First-principles data

Compound & Case & Functional & Remark & Result \\
\hline
COOH* → CO₂* + H* on Ru(101̄1) & - & harmonic transition-state theory on optB88-vdW//rev-vdW-DF2 & the same calculation in rev-vdW-DF2 missed its lab check on barriers & log10(k_1/s⁻¹), forward step, T = 200 °C 6.4; log10(k_1/s⁻¹), forward step, T = 300 °C 7.7; log10(k_1/s⁻¹), forward step, T = 400 °C 8.6; log10 of the site-normalized backward rate constant in s⁻¹ at unit coverages, 300 °C 4.3 \\
low-density amorphous InGaZnO₄ (5.24 g/cm³) & O atom (bonded to 2 In, 1 Ga and 1 Zn; 2.97 Å from the defect) at an O vacancy holding two H (charge +2; as one H on metal and a hydroxyl; the missing O was bonded to 2 In and 2 Zn; nearest metals In at 2.0 Å, In at 2.2 Å, Zn at 2.2 Å, Zn at 2.3 Å and Ga at 3.4 Å) & LAK on r²SCAN geometries & such values missed their lab check; a learned potential made the glass & nuclear quadrupole coupling constant C_Q of ¹⁷O -2.18 MHz \\
amorphous In-Ga-Zn-O (In:Ga:Zn = 5:1:3) & O atom (of a hydroxyl; neighbours Zn at 2.03 Å (which has 4 O), In at 2.36 Å (6 O), In at 2.39 Å (6 O); H at 0.969 Å; 0.97 Å from the defect) at interstitial H (charge +1; as a hydroxyl; nearest metals Zn at 2.4 Å, In at 2.7 Å, Ga at 2.8 Å, In at 2.8 Å and Zn at 3.0 Å) & r²SCAN with half a core hole & such values missed their lab check; a learned potential made the glass & O K-edge NEXAFS onset shift referenced to the same atom without the defect 1.92 eV; shift of the intensity-weighted mean energy of the O K-edge absorption vs. the same atom with the defect absent 0.78 eV \\
As-doped 3C-SiC (F-43m) with 6.25% of the C sites substituted (3.0×10²¹ cm⁻³) & periodically doped with neutral impurities, r2SCAN cell parameters from before doping, excluding SOC & TASK on r²SCAN geometries & not checked against measurements & energy of the lowest split conduction-band-edge level in the doped crystal relative to the undoped edge -0.927 eV; spectral weight of the lowest sublevel of the split CBM 32 %; E(2nd-lowest split CBM level, doped) − E_CBM(undoped) 0.071 eV; spectral weight of the second-lowest sublevel of the split CBM 66 % \\